{"compound": "densified form of amorphous SiO2", "system": "one CO molecule, at one cell's bottleneck, in a ring of 9 Si and 9 O atoms, centred 2.03 Å from the nearest atom of the undisturbed glass, closest contact C to O 2.32 Å", "method": "r2SCAN+rVV10", "remark": "not checked against measurements; the glass is a bond-switching model", "permeation energy barrier ΔE_perm (top of the easiest pathway through the glass, with the free gas as zero) [eV]": 1.14, "energy barrier for diffusion along the easiest path through the glass (highest point minus lowest-energy site) [eV]": 1.48, "ZPVE contribution to the permeation energy barrier [eV]": 0.06}